At the r2SCAN+rVV10 level, 1T-HfSe₂ monolayer, free-standing, with one top-side Se point vacancy and one Zr atom (at the transition state for crossing the sheet) (remark: the spin state depends on the k-mesh) shows a Hirshfeld spin population of Zr, N↑ − N↓ of 0.45 μB and a N↑ − N↓ of 0.0 μB.